{"formula": "Al6As5N", "sg": "P31m", "xc": "r²SCAN+rVV10", "ΔHf [eV per atom]": -0.68}
{"formula": "Hf2TiS3Se3", "sg": "P3m1", "xc": "LDA", "remark": "doubtful: it includes the strain energy of another functional's geometry", "ΔHf [eV per atom]": -1.42}
{"formula": "ZrTa2Ru6In3", "sg": "Cmmm", "xc": "N12", "ΔHf [eV per atom]": -0.38}
{"formula": "In2Ge2Ga2TeSe5", "sg": "Amm2", "xc": "WC", "remark": "doubtful: it includes the strain energy of another functional's geometry", "ΔHf [eV per atom]": -0.35}
{"formula": "NbHfB2", "sg": "Amm2", "xc": "LDA", "ΔHf [eV per atom]": -0.81}
{"formula": "Ca2AgSi", "sg": "Fm-3m", "xc": "r2SCAN", "ΔHf [eV per atom]": -0.39}
{"formula": "MgZrCu4", "sg": "F-43m", "xc": "LDA", "remark": "doubtful: it includes the strain energy of another functional's geometry", "ΔHf [eV per atom]": -0.16}
{"formula": "NiCu8", "sg": "I4/mmm", "xc": "r²SCAN+rVV10", "ΔHf [eV per atom]": 0.01}
{"formula": "Cu2MgSiTe4", "sg": "I-4", "xc": "PET-MAD-S 1.6 (machine-learned potential)", "ΔHf [eV per atom]": -0.34}
{"formula": "CaMg2N2O8", "sg": "P-3", "xc": "optPBE-vdW", "ΔHf [eV per atom]": -1.45}
{"formula": "La2Ni2Zn", "sg": "Immm", "xc": "r2SCAN", "ΔHf [eV per atom]": -0.32}
{"formula": "In3AlN4", "sg": "R3m", "xc": "r2SCAN", "ΔHf [eV per atom]": -0.37}